First-principles data

vdW-DF-cx predicts that HfN5V2Zr2 in R-3m, No. 166 has a calculated band gap of 0.00 eV.
PET-OMat-S (machine-learned potential) gives 2H-GaSb (-2% biaxial strain parallel to (10-10)) a lowest optical phonon at the zone centre (negative if imaginary) of 35.69 cm⁻¹.
DFT-LDA gives CSi in P-6m2, No. 187 a bulk modulus of 207 GPa. As measured, CSi (β, F-43m) has a bulk modulus of 220 GPa.
r2SCAN meta-GGA gives Ag2HfS6W in R3, No. 146 a hole mass (harmonic mean over directions) of 0.794 m_e.